| Compound | Symmetry | System | Method | Remark | Hole effective mass mh* harmonically averaged over directions [m₀] |
|---|---|---|---|---|---|
| S | #15 | at 6 GPa | r2SCAN+D3(BJ) | doubtful | 1.270 |
| CuGaSi2O6 | R3 | at 20 GPa | r²SCAN | doubtful | 4.269 |
| BePb4SSe4 | I4/m | - | r²SCAN | - | 0.313 |
| molybdenum osmium telluride Mo2OsTe4 | #2 | - | GGA-PBEsol | doubtful: the gap is so narrow that the bands may be inverted | 0.562 |
| barium zirconium titanium oxide BaZrTi2O7 | #5 | - | mBJ | doubtful | 4.463 |
| Ca2HgI2O2 | #12 | - | MS2 | doubtful | 0.875 |
| magnesium sodium tin selenide MgNa2SnSe4 | #82 | on the lattice of MgAg2SnSe4 | PBEsol+SOC | - | 0.662 |
| barium aluminum manganese oxide BaAl2Mn2O8 | #147 | - | r²SCAN | doubtful | 2.281 |
| cubic KO3Ta | - | - | WC | doubtful | 1.457 |
| AsKMgO4 | #82 | - | WC | - | 6.129 |
| ordered Hg0.375Mg0.625S0.875Se0.125 | #156 | - | GGA-PBEsol | - | 0.326 |
| AuAlSiSe4 | I-4 | - | v2-sregTM | - | 1.000 |